Relaxed structures from a DFT study of Pb on Ge's site at the perfect screw dislocation in Ge (Fd-3m)

They can include metastable forms and reference structures, such as a clean host or a free molecule. Learned potentials proposed many of the starting structures, and made any amorphous part.

The defect in the dipole's cell (Ge575Pb), relaxed in r2SCAN:
576
Lattice="21.2816 -19.7002 2.0054 20.7081 19.7002 -2.014 0 0 16.0607" pbc="T T T"
Ge 30.171 10.254 -1.004
Ge 27.836 9.484 -0.771
Ge 13.868 6.902 -0.657
Ge 13.873 9.36 -0.723
Ge 25.523 6.196 -0.557
Ge 16.189 10.207 -0.583
Ge 23.176 10.287 -0.565
Ge 16.188 12.668 -0.551
Ge 25.487 13.593 -0.607
Ge 18.555 6.138 -0.485
Ge 20.869 6.983 -0.474
Ge 20.858 9.443 -0.521
Ge 23.167 12.749 -0.515
Ge 18.503 13.509 -0.473
Ge 18.587 3.68 -0.338
Ge 18.478 15.967 -0.339
Ge 20.784 16.823 -0.316
Ge 20.723 19.278 -0.06
Ge 16.446 0.379 -0.03
Ge 40.817 0.404 -0.001
Ge 14.189 -0.474 0.051
Ge 5.841 0.473 0.083
Ge 25.722 -3.699 0.416
Ge 14.114 -2.938 0.374
Pb 30.121 0.501 0.37
Ge 5.716 2.921 0.372
Ge 36.071 3.62 0.389
Ge 33.753 2.749 0.5
Ge 28.03 -2.86 0.556
Ge 8.049 3.671 0.629
Ge 11.825 -6.294 0.746
Ge 11.835 -3.875 0.668
Ge 8.047 6.15 0.733
Ge 30.46 -6.969 0.875
Ge 31.35 6.977 0.876
Ge 10.361 9.42 1.012
Ge 31.358 9.437 0.952
Ge 9.472 -6.985 1.083
Ge 10.361 6.953 1.092
Ge 32.775 -6.167 1.232
Ge 28.992 6.294 1.231
Ge 12.698 10.191 1.237
Ge 32.776 -3.685 1.34
Ge 28.995 3.875 1.294
Ge 26.675 10.295 1.287
Ge 26.674 12.762 1.347
Ge 7.065 -2.773 1.437
Ge 12.754 2.798 1.406
Ge 15.053 6.105 1.399
Ge 17.364 9.401 1.442
Ge 24.35 9.473 1.425
Ge 15.014 13.484 1.445
Ge 22.042 6.168 1.541
Ge 17.372 6.942 1.494
Ge 24.357 7.013 1.461
Ge 19.68 10.244 1.485
Ge 19.67 12.702 1.527
Ge 21.983 13.547 1.517
Ge 4.75 -3.639 1.56
Ge 35.11 -2.94 1.585
Ge 26.716 2.917 1.591
Ge 15.072 3.644 1.552
Ge 10.754 -0.567 1.673
Ge 19.76 2.857 1.706
Ge 22.066 3.708 1.683
Ge 21.952 16.004 1.66
Ge 34.986 -0.491 1.866
Ge 26.606 0.45 1.944
Ge 17.537 -0.455 2.039
Ge 24.352 -0.399 2.024
Ge 2.295 0.44 1.984
Ge 12.971 0.37 1.965
Ge 19.837 0.403 1.988
Ge 37.304 0.375 1.979
Ge 6.977 -0.339 2.113
Ge 20.042 -16.84 2.269
Ge 22.348 -15.984 2.294
Ge 22.23 -3.702 2.31
Ge 17.593 -2.911 2.281
Ge 37.256 2.824 2.346
Ge 22.321 -13.526 2.432
Ge 19.95 -7.003 2.441
Ge 15.286 -3.755 2.384
Ge 24.535 -2.849 2.356
Ge 4.546 3.741 2.386
Ge 17.656 -12.767 2.473
Ge 24.636 -12.686 2.51
Ge 17.646 -10.305 2.527
Ge 24.632 -10.226 2.546
Ge 19.963 -9.463 2.484
Ge 15.3 -6.211 2.523
Ge 22.264 -6.161 2.453
Ge 15.335 -13.608 2.562
Ge 26.951 -6.925 2.626
Ge 10.625 -2.892 2.614
Ge 12.985 -9.493 2.735
Ge 26.95 -9.383 2.689
Ge 12.987 -7.043 2.741
Ge 29.296 -3.648 2.701
Ge 32.546 3.637 2.655
Ge 29.289 -6.124 2.818
Ge 9.202 3.008 2.762
Ge 32.542 6.109 2.799
Ge 9.105 0.598 3.046
Ge 30.173 10.27 3.018
Ge 33.982 -7.055 3.234
Ge 8.299 -6.128 3.162
Ge 30.065 0.62 3.176
Ge 30.191 3.039 3.247
Ge 11.551 6.114 3.171
Ge 8.315 -3.654 3.281
Ge 11.553 3.643 3.315
Ge 27.837 7.037 3.297
Ge 13.867 9.395 3.297
Ge 27.839 9.493 3.278
Ge 31.61 -2.881 3.37
Ge 13.875 6.93 3.364
Ge 16.191 10.213 3.432
Ge 23.172 10.278 3.447
Ge 25.483 13.58 3.395
Ge 18.547 6.13 3.527
Ge 25.521 6.201 3.467
Ge 20.863 6.976 3.536
Ge 20.855 9.435 3.49
Ge 16.184 12.672 3.463
Ge 23.166 12.738 3.496
Ge 18.498 13.516 3.542
Ge 36.284 -3.758 3.589
Ge 3.547 -2.836 3.628
Ge 16.264 2.816 3.62
Ge 25.543 3.74 3.594
Ge 38.592 -2.912 3.691
Ge 23.235 2.893 3.715
Ge 18.575 3.67 3.673
Ge 18.475 15.976 3.679
Ge 20.78 16.827 3.703
Ge 38.541 -0.453 3.928
Ge 27.92 -0.353 3.924
Ge 3.383 -0.392 3.98
Ge 20.987 -0.423 4.033
Ge 16.307 0.37 3.991
Ge 23.263 0.439 4.012
Ge 33.963 0.374 4.008
Ge 40.841 0.403 3.983
Ge 20.703 19.281 3.98
Ge 13.988 -0.49 4.1
Ge 5.64 0.46 4.063
Ge 23.524 -16.807 4.273
Ge 18.862 -16.028 4.312
Ge 18.759 -3.734 4.307
Ge 21.063 -2.879 4.285
Ge 21.149 -12.722 4.45
Ge 18.786 -6.192 4.442
Ge 25.734 -3.648 4.433
Ge 14.111 -2.938 4.389
Ge 31.766 -0.58 4.395
Ge 5.715 2.922 4.388
Ge 36.07 3.644 4.422
Ge 18.833 -13.568 4.458
Ge 25.808 -13.503 4.52
Ge 21.139 -10.261 4.494
Ge 23.458 -9.42 4.538
Ge 16.472 -7.031 4.519
Ge 23.448 -6.958 4.487
Ge 14.163 -12.79 4.621
Ge 16.477 -9.491 4.551
Ge 25.768 -6.114 4.587
Ge 11.778 -3.687 4.644
Ge 28.05 -2.789 4.561
Ge 33.75 2.802 4.567
Ge 28.13 -12.688 4.696
Ge 14.162 -10.333 4.691
Ge 28.13 -10.231 4.712
Ge 11.78 -6.165 4.749
Ge 7.993 3.859 4.684
Ge 8.003 6.279 4.764
Ge 30.466 -6.986 4.894
Ge 31.353 6.953 4.882
Ge 30.458 -9.447 4.966
Ge 10.366 9.427 5.027
Ge 31.354 9.419 4.96
Ge 9.465 -6.964 5.111
Ge 10.357 6.966 5.1
Ge 32.822 -6.3 5.227
Ge 32.831 -3.879 5.306
Ge 29.031 6.176 5.258
Ge 12.697 10.204 5.28
Ge 26.655 10.324 5.304
Ge 7.076 -2.815 5.418
Ge 29.031 3.704 5.367
Ge 15.052 6.087 5.41
Ge 24.342 9.473 5.442
Ge 26.655 12.778 5.369
Ge 12.764 2.76 5.452
Ge 17.371 6.936 5.509
Ge 24.346 7.013 5.478
Ge 17.365 9.398 5.454
Ge 19.683 10.242 5.497
Ge 19.676 12.702 5.537
Ge 15.019 13.483 5.467
Ge 21.992 13.55 5.528
Ge 4.757 -3.66 5.561
Ge 35.111 -2.939 5.598
Ge 26.705 2.925 5.617
Ge 15.081 3.621 5.571
Ge 22.032 6.173 5.556
Ge 9.074 0.551 5.686
Ge 19.752 2.858 5.718
Ge 22.058 3.715 5.695
Ge 21.965 16.011 5.669
Ge 35.193 -0.474 5.915
Ge 26.795 0.476 5.933
Ge 17.527 -0.458 6.007
Ge 6.859 -0.387 5.976
Ge 24.486 -0.39 6.025
Ge 19.807 0.403 5.981
Ge 37.451 0.376 6
Ge 12.852 0.325 6.128
Ge 2.293 0.438 6.05
Ge 20.048 -16.844 6.278
Ge 22.354 -15.994 6.303
Ge 22.24 -3.691 6.329
Ge 17.583 -2.912 6.287
Ge 22.328 -13.534 6.444
Ge 15.279 -3.761 6.403
Ge 24.551 -2.838 6.384
Ge 37.281 2.82 6.354
Ge 4.543 3.741 6.398
Ge 17.657 -12.756 6.492
Ge 24.642 -12.692 6.525
Ge 17.649 -10.296 6.544
Ge 19.967 -9.455 6.502
Ge 19.957 -6.996 6.461
Ge 15.298 -6.219 6.53
Ge 22.272 -6.151 6.471
Ge 15.339 -13.595 6.592
Ge 24.632 -10.234 6.56
Ge 26.949 -6.954 6.633
Ge 9.203 2.874 6.63
Ge 12.977 -9.496 6.718
Ge 26.958 -9.419 6.696
Ge 12.976 -7.036 6.705
Ge 29.272 -3.669 6.691
Ge 32.508 3.637 6.705
Ge 29.274 -6.139 6.827
Ge 10.626 -3.02 6.777
Ge 32.522 6.113 6.827
Ge 31.744 -0.635 6.999
Ge 30.17 10.255 7.026
Ge 10.724 -0.611 7.062
Ge 8.276 -6.123 7.189
Ge 31.629 -3.046 7.243
Ge 11.53 6.107 7.178
Ge 33.981 -7.04 7.296
Ge 8.275 -3.655 7.331
Ge 11.513 3.634 7.299
Ge 27.827 7.044 7.263
Ge 13.877 9.353 7.302
Ge 27.833 9.493 7.263
Ge 30.197 2.876 7.378
Ge 13.87 6.897 7.37
Ge 16.191 10.203 7.446
Ge 25.485 13.598 7.423
Ge 18.553 6.139 7.545
Ge 25.518 6.2 7.476
Ge 20.856 9.444 7.509
Ge 23.174 10.288 7.465
Ge 16.192 12.664 7.477
Ge 23.166 12.75 7.515
Ge 36.285 -3.76 7.598
Ge 3.569 -2.838 7.633
Ge 16.28 2.826 7.646
Ge 25.53 3.742 7.619
Ge 20.866 6.985 7.556
Ge 18.506 13.506 7.555
Ge 38.589 -2.911 7.715
Ge 23.224 2.894 7.723
Ge 18.585 3.682 7.692
Ge 18.484 15.964 7.688
Ge 20.789 16.822 7.713
Ge 33.873 0.323 7.88
Ge 38.547 -0.457 7.991
Ge 3.526 -0.39 8.001
Ge 20.969 -0.422 8.021
Ge 27.849 -0.39 8.045
Ge 16.44 0.38 8.001
Ge 23.266 0.437 7.975
Ge 40.826 0.406 8.024
Ge 20.732 19.278 7.964
Ge 14.185 -0.474 8.081
Ge 5.843 0.473 8.111
Ge 23.518 -16.805 8.298
Ge 18.876 -16.021 8.323
Ge 18.751 -3.727 8.318
Ge 21.057 -2.876 8.296
Ge 30.068 0.549 8.327
Ge 25.747 -3.665 8.448
Ge 14.112 -2.938 8.405
Ge 5.717 2.921 8.401
Ge 36.077 3.625 8.423
Ge 18.841 -13.564 8.47
Ge 25.811 -13.502 8.544
Ge 21.155 -12.72 8.46
Ge 21.143 -10.262 8.507
Ge 16.463 -7.031 8.535
Ge 23.45 -6.961 8.502
Ge 18.778 -6.187 8.456
Ge 33.763 2.758 8.548
Ge 14.147 -12.776 8.641
Ge 16.471 -9.49 8.568
Ge 23.46 -9.42 8.551
Ge 25.77 -6.127 8.598
Ge 28.066 -2.82 8.596
Ge 14.144 -10.307 8.704
Ge 11.834 -3.875 8.698
Ge 8.049 3.67 8.659
Ge 28.124 -12.666 8.763
Ge 28.127 -10.213 8.757
Ge 11.824 -6.295 8.777
Ge 8.047 6.148 8.763
Ge 30.466 -6.977 8.904
Ge 31.348 6.973 8.906
Ge 30.464 -9.443 8.984
Ge 10.362 9.415 9.042
Ge 31.356 9.434 8.98
Ge 9.471 -6.984 9.114
Ge 10.362 6.949 9.123
Ge 28.995 6.281 9.248
Ge 32.787 -6.191 9.258
Ge 28.989 3.858 9.326
Ge 12.703 10.175 9.264
Ge 26.671 10.305 9.317
Ge 32.793 -3.72 9.357
Ge 12.753 2.799 9.437
Ge 15.052 6.106 9.431
Ge 26.671 12.769 9.378
Ge 7.064 -2.772 9.468
Ge 17.371 6.942 9.526
Ge 24.353 7.017 9.493
Ge 17.363 9.401 9.473
Ge 24.347 9.476 9.456
Ge 19.679 10.244 9.516
Ge 15.019 13.476 9.473
Ge 21.983 13.547 9.548
Ge 4.749 -3.635 9.591
Ge 35.119 -2.943 9.613
Ge 26.708 2.922 9.626
Ge 15.071 3.645 9.584
Ge 22.038 6.171 9.572
Ge 19.67 12.703 9.559
Ge 10.753 -0.566 9.704
Ge 19.757 2.858 9.737
Ge 22.062 3.712 9.714
Ge 21.952 16.005 9.691
Ge 35.023 -0.489 9.892
Ge 24.374 -0.397 10.036
Ge 2.302 0.441 10.011
Ge 12.969 0.371 9.996
Ge 19.827 0.404 10.018
Ge 37.333 0.375 10.003
Ge 26.635 0.457 9.96
Ge 17.53 -0.454 10.07
Ge 6.975 -0.338 10.144
Ge 20.046 -16.839 10.298
Ge 22.35 -15.983 10.323
Ge 22.233 -3.699 10.339
Ge 17.589 -2.911 10.311
Ge 15.283 -3.756 10.414
Ge 24.539 -2.844 10.386
Ge 37.267 2.824 10.376
Ge 4.547 3.741 10.415
Ge 22.323 -13.525 10.461
Ge 17.657 -12.765 10.503
Ge 24.637 -12.685 10.54
Ge 19.965 -9.461 10.514
Ge 19.953 -7.001 10.471
Ge 22.267 -6.157 10.483
Ge 15.337 -13.607 10.595
Ge 17.647 -10.304 10.557
Ge 24.634 -10.224 10.575
Ge 15.298 -6.213 10.553
Ge 10.624 -2.891 10.644
Ge 26.951 -9.381 10.717
Ge 26.956 -6.923 10.654
Ge 29.313 -3.657 10.727
Ge 32.55 3.646 10.683
Ge 12.983 -9.496 10.764
Ge 12.986 -7.046 10.771
Ge 29.296 -6.13 10.846
Ge 9.201 3.008 10.794
Ge 32.545 6.115 10.83
Ge 30.102 0.596 10.969
Ge 30.173 10.272 11.045
Ge 9.104 0.598 11.078
Ge 8.297 -6.126 11.192
Ge 30.201 3.009 11.247
Ge 11.55 6.114 11.203
Ge 33.994 -7.078 11.258
Ge 8.315 -3.652 11.312
Ge 11.553 3.643 11.347
Ge 27.837 7.039 11.31
Ge 13.867 9.395 11.332
Ge 27.839 9.495 11.299
Ge 31.637 -2.923 11.373
Ge 13.874 6.93 11.398
Ge 25.482 13.582 11.427
Ge 25.521 6.204 11.495
Ge 20.853 9.437 11.522
Ge 16.191 10.213 11.465
Ge 23.171 10.28 11.479
Ge 16.183 12.671 11.496
Ge 23.165 12.74 11.528
Ge 36.292 -3.765 11.614
Ge 25.538 3.744 11.627
Ge 18.546 6.131 11.559
Ge 20.862 6.978 11.568
Ge 18.497 13.516 11.575
Ge 38.599 -2.915 11.718
Ge 3.546 -2.834 11.661
Ge 16.263 2.818 11.651
Ge 23.232 2.895 11.742
Ge 18.574 3.671 11.704
Ge 18.474 15.976 11.712
Ge 20.779 16.827 11.736
Ge 38.566 -0.456 11.95
Ge 27.973 -0.346 11.912
Ge 3.382 -0.391 12.012
Ge 16.305 0.372 12.024
Ge 23.267 0.44 12.021
Ge 34.006 0.384 12.011
Ge 40.859 0.403 12.009
Ge 20.701 19.281 12.015
Ge 13.986 -0.489 12.131
Ge 20.99 -0.423 12.053
Ge 5.639 0.46 12.095
Ge 23.526 -16.807 12.302
Ge 18.87 -16.026 12.341
Ge 18.759 -3.733 12.335
Ge 21.063 -2.878 12.312
Ge 31.805 -0.594 12.259
Ge 14.111 -2.937 12.419
Ge 5.714 2.923 12.42
Ge 36.08 3.65 12.448
Ge 18.837 -13.566 12.488
Ge 25.809 -13.503 12.55
Ge 21.152 -12.72 12.479
Ge 21.142 -10.259 12.523
Ge 16.473 -7.029 12.548
Ge 23.452 -6.955 12.516
Ge 18.787 -6.19 12.471
Ge 25.744 -3.642 12.459
Ge 16.478 -9.489 12.581
Ge 23.461 -9.417 12.567
Ge 25.773 -6.11 12.615
Ge 28.064 -2.782 12.577
Ge 33.764 2.812 12.587
Ge 14.167 -12.785 12.651
Ge 28.13 -12.689 12.725
Ge 14.163 -10.33 12.721
Ge 28.129 -10.233 12.74
Ge 11.778 -3.686 12.674
Ge 7.993 3.86 12.716
Ge 11.78 -6.165 12.778
Ge 8.002 6.28 12.794
Ge 30.467 -6.991 12.924
Ge 31.357 6.96 12.908
Ge 30.458 -9.451 12.996
Ge 31.356 9.425 12.988
Ge 9.465 -6.963 13.139
Ge 10.357 6.968 13.132
Ge 10.365 9.429 13.06
Ge 32.831 -6.327 13.246
Ge 32.848 -3.915 13.317
Ge 29.032 6.18 13.262
Ge 12.694 10.21 13.315
Ge 26.658 10.319 13.331
Ge 7.075 -2.815 13.449
Ge 29.03 3.713 13.356
Ge 15.051 6.089 13.445
Ge 26.657 12.774 13.398
Ge 12.764 2.76 13.484
Ge 17.37 6.936 13.542
Ge 24.348 7.013 13.508
Ge 17.364 9.399 13.488
Ge 24.343 9.473 13.472
Ge 19.682 10.242 13.53
Ge 15.015 13.484 13.499
Ge 4.756 -3.658 13.593
Ge 35.118 -2.945 13.618
Ge 26.709 2.924 13.642
Ge 15.08 3.622 13.603
Ge 22.034 6.172 13.586
Ge 19.674 12.703 13.57
Ge 21.99 13.551 13.561
Ge 9.073 0.551 13.719
Ge 19.753 2.858 13.748
Ge 22.058 3.714 13.725
Ge 21.963 16.011 13.702
Ge 35.233 -0.477 13.917
Ge 26.796 0.468 13.919
Ge 17.533 -0.457 14.035
Ge 6.858 -0.387 14.008
Ge 24.485 -0.393 14.031
Ge 19.815 0.403 14.007
Ge 37.481 0.378 14.015
Ge 2.292 0.438 14.084
Ge 12.852 0.326 14.161
Ge 20.053 -16.844 14.308
Ge 22.357 -15.993 14.333
Ge 17.585 -2.911 14.317
Ge 15.281 -3.759 14.433
Ge 22.24 -3.692 14.355
Ge 24.551 -2.841 14.408
Ge 37.285 2.819 14.381
Ge 4.543 3.741 14.429
Ge 22.329 -13.534 14.474
Ge 17.663 -12.752 14.521
Ge 19.969 -9.454 14.531
Ge 19.957 -6.995 14.489
Ge 22.272 -6.152 14.499
Ge 15.345 -13.589 14.621
Ge 24.643 -12.692 14.554
Ge 17.652 -10.293 14.573
Ge 24.633 -10.234 14.59
Ge 15.3 -6.216 14.56
Ge 12.979 -9.492 14.747
Ge 26.959 -9.419 14.724
Ge 12.978 -7.033 14.734
Ge 26.949 -6.954 14.662
Ge 29.275 -3.66 14.712
Ge 9.203 2.875 14.661
Ge 32.537 3.686 14.718
Ge 10.626 -3.02 14.808
Ge 31.856 -0.697 14.839
Ge 29.274 -6.133 14.854
Ge 32.545 6.147 14.853
Ge 10.724 -0.611 15.094
Ge 8.277 -6.124 15.218
Ge 31.648 -3.069 15.24
Ge 11.53 6.109 15.21
Ge 33.976 -7.033 15.334
Ge 11.512 3.635 15.33
Ge 27.835 7.033 15.287
Ge 8.276 -3.655 15.361
Ge 30.222 3.001 15.359
Ge 36.279 -3.758 15.629
Ge 25.535 3.738 15.647
Ge 38.584 -2.91 15.747
Ge 3.567 -2.838 15.666
Ge 16.282 2.825 15.677
Ge 23.228 2.891 15.751
Ge 33.903 0.312 15.863
Ge 38.536 -0.456 16.028
Ge 3.523 -0.39 16.035
Ge 20.978 -0.422 16.047
Ge 23.279 0.434 15.999
Ge 27.7 -0.462 16.061
Ge 23.517 -16.805 16.33
Ge 18.755 -3.725 16.347
Ge 21.061 -2.876 16.325
Ge 18.878 -16.021 16.352
Ge 18.841 -13.565 16.5
Ge 21.153 -12.724 16.49
Ge 21.138 -10.268 16.537
Ge 23.437 -6.976 16.532
Ge 18.782 -6.183 16.486
Ge 25.811 -13.501 16.575
Ge 16.479 -9.48 16.597
Ge 23.454 -9.431 16.581
Ge 16.468 -7.023 16.565
Ge 25.754 -6.151 16.629
Ge 14.164 -12.753 16.669
Ge 14.154 -10.29 16.734
Ge 28.124 -12.665 16.793
Ge 28.126 -10.211 16.788
Ge 30.462 -9.437 17.015
